Simulation summary

We ran LDA on orthorhombic Lu3NbO7 [#62] (remark: doubtful: it includes the strain energy of another functional's geometry) and found that its formation energy is -3.69 eV/atom.
When cubic Ba2UMgS6 [#225] is calculated with r2SCAN+SOC, the hole mass (harmonic mean over directions) is 0.664 m_e.
When rhombohedral GeSi7 [#166] is calculated with GFN1-xTB (tight binding), the volume is 23.4 Å³/atom.
When tetragonal CoNi5Al [#107] is calculated with PBEsol, the formation energy is -0.14 eV/atom.
When Ta2SC [P63/mmc] is calculated with r²SCAN, the formation energy is -0.82 eV/atom.
We ran r2SCAN+rVV10 on Hf6MnAs2 [P-62m] and found that its density of states within about 0.2 eV of the Fermi level is 0.637 states/eV per atom, its spin polarisation near the Fermi level is -5.27 % and its largest spin moment on one atom is 2.317 μB.
We ran HSE03 on Sc2Al3SiGe [P-1] (+1.5% biaxial strain in the (001) plane) and found that its density of states within about 0.4 eV of the Fermi level is 0.268 states/eV per atom.
When hexagonal TlGaSSe [#186] is calculated with HSE06+D3(BJ), the calculated smallest direct gap is 0.856 eV.
When cubic NbRh4Al [#216] is calculated with r²SCAN, the formation energy is -0.26 eV/atom.
We ran MS1 on Cs2AgAuS2 [Ama2] (remark: doubtful: it includes the strain energy of another functional's geometry) and found that its formation energy is -0.61 eV/atom.
When monoclinic CoNi2Cu3Al6 [#6] ((001) biaxial strain, ε_∥ = +4.5%, ε_⊥ = 0) is calculated with HSE06, the calculated band gap is 0.00 eV.
We ran r²SCAN on orthorhombic TlVF8 [#38] (uniaxial strain ∥ [001]: +2%, transverse dimensions constant) and found that its energy relative to the unstrained cell is 0.595 meV/atom and its uniaxial stress, positive in tension is 1.582 GPa.
When rhombohedral Zr6Al2BC [#166] is calculated with r²SCAN, the formation energy is -0.53 eV/atom.
We ran PET-OMAD-S+D3(BJ) (machine-learned potential) on fcc argon [#225] and found that its volume is 39.0 Å³/atom.
When IrGa4Al [I4/mcm] (-3.6% biaxial strain in the (001) plane) is calculated with r2SCAN+rVV10, the calculated band gap is 0.00 eV.
We ran PBEsol on orthorhombic MnPbSb2O8 [#65] and found that its lowest optical phonon at the zone centre (negative if imaginary) is 87.06 cm⁻¹.